Simulation summary

At the DFT-r2SCAN level, a neutral Ca vacancy in CaMnIn5 (space group P4/mmm) (28-atom cell, from the pure elements) shows a formation enthalpy of 1.98 eV.
At the DFT-HSE06 level, monoclinic GeSi5(010) (space group P2_1/m) (H-terminated 7.7 Å slab) shows a calculated energy band gap of 1.82 eV.
At the MS0 level, monoclinic Ba2LaTaO6 (space group C2/m) shows a ΔE_f of -3.30 eV per atom.
At the DFT-HSE06 level, tetragonal MgRh4Ge6 (space group I-42m) shows a D(E) averaged from about 0.4 eV below to about 0.4 eV above E_F of 0.154 states/eV per atom.
At the r2SCAN+D4 level, monoclinic MgCd4Se5(010) (space group Cm) (d_slab = 4.3 Å) shows an electron affinity of 3.61 eV.
According to HSEsol+SOC, 1T-tantalum disulfide has a D(E) averaged from about 0.4 eV below to about 0.4 eV above E_F of 0.402 states/eV per atom.
At the DFT (LDA) level, AlB2-type scandium diboride shows a D(E) averaged from about 0.4 eV below to about 0.4 eV above E_F of 0.305 states/eV per atom.
At the DFT (LDA) level, triclinic Bi6SbAs3Se4 (space group P1) (remark: doubtful: it includes the strain energy of another functional's geometry) shows a ΔE_f of -0.12 eV per atom.
According to MACE-MPA-0+D3(BJ) (machine-learned potential), rhombohedral BiSbSeTe2 (space group R-3m) (remark: without LO-TO splitting) has a highest-frequency Γ mode without LO–TO splitting of 191 1/cm.
According to GAM, Ga substituting for Zn in Zn2Si3O8 (space group C2/m) (1 in 6) has a total spin moment per cell of 0.926 μ_B and a largest atomic spin magnetic moment of 0.299 μ_B.
According to HISS, orthorhombic V5Cu(010) (space group Cmmm) (d_slab = 6.0 Å) has a D(E) averaged from about 0.2 eV below to about 0.2 eV above E_F of 1.113 states/eV per atom.
At the BLYP+D3(BJ) level, the neutral point defect As_Ga (site 4 of 6) in trigonal Ga3P2As (space group P3m1) (48-atom simulation cell, with respect to the elemental phases) (remark: doubtful: it includes the strain energy of another functional's geometry) shows a formation enthalpy of 2.37 eV.
According to DFT-PBEsol, the neutral point defect Pd_Ir in monoclinic IrPt4Pd3 (space group C2/m) (calculated in a cell of 32 atoms) has a D(E) averaged from about 0.4 eV below to about 0.4 eV above E_F of 1.486 states/eV per atom.
At the DFT-HSE06 level, the point defect P_S (next to 1 Hf and 2 Sn) in a sheet of HfSnS4 (doped with 6.25% phosphorus) (remark: doubtful) shows an IP of 7.09 eV.
At the r2SCAN+SOC level, Ga substituting for Si in SiGe (space group Pmmn) (1 in 16) (remark: doubtful: it includes the strain energy of another functional's geometry) shows a substitution energy E_sub of 0.27 eV.
According to DFT-PBEsol, monoclinic In2TiF6 (space group C2/m) (remark: without LO-TO splitting) has a highest-frequency Γ mode without LO–TO splitting of 574 1/cm.